[r2SCAN] sodium yttrium orthosilicate in Pnma, (101) slab: surface energy = 1.14 J/m2
[r²SCAN+rVV10] Sr5Bi3 in P63/mcm (remark: the magnetic order is undecided): magnetic moment = 0.12 μB/atom